With r2SCAN, we obtain for Sr<sub>2</sub>AgAu (Pmc2<sub>1</sub>) a field gradient Vzz (Au) of 13.2 ×10²¹ V/m², a field gradient's asymmetry (Au) of 0.58, a quadrupole coupling size (Au) of 174 MHz and a highest NQR line (Au) of 91.9 MHz.

With r2SCAN, we obtain for LaPtAgAl<sub>2</sub> (P4/nmm) a field gradient Vzz (Pt) of 3.77 ×10²¹ V/m² and a field gradient's asymmetry (Pt) of 0.00.